| compound | symmetry | case | theory | near-Fermi-level density of states (DOS, window half-width ≈ 0.4 eV) [states/eV per atom] |
|---|---|---|---|---|
| palladium (Pd) | - | W substitutional (WPd), substitution level 1/27 | DFT-LDA | 1.419 |
| Hf2 N4 Ti3 | P-3m1 | N-site C (CN) (site 2 of 2), substitution level 1/16 | DFT (PBEsol) | 0.482 |
| C6 Mo2 Ti3 W1 | C2/m | neutral C vacancy defect (VC) (next to 2 Mo, 3 Ti and 1 W), cell size N_atoms = 36 | HSE06 hybrid DFT | 0.262 |
| Co2 In2 Sb1 Sn1 | Cm | - | DFT (PBEsol) | 0.717 |
| Bi2 Ge1 Rh3 | Cm | - | HISS | 0.378 |
| Ba2AgZn3 | Fmmm | Li substituting for Ag, 1 in 4 | r2SCAN+SOC | 0.734 |
| Al10 Cu1 Ni8 Rh1 | I4/mmm | - | BEEF-vdW | 0.419 |
| Pt2 Si1 Sr1 | P3_212 | - | HISS | 0.290 |